Computed values

CrS2 (Fd-3m) by r2SCAN => ε_1 at 633 nm 4.9, imaginary part of the relative permittivity at 633 nm 4.6
Mn5B2As (I4/mcm) by r2SCAN => Mn 3d orbital occupancy per atom 5.8, occupied Mn 3d band centre relative to E_F -2.40 eV, B 2p orbital occupancy per atom 2.8, occupied B 2p band centre relative to E_F -4.50 eV, As 4s orbital occupancy per atom 1.5, occupied As 4s band centre relative to E_F -12.98 eV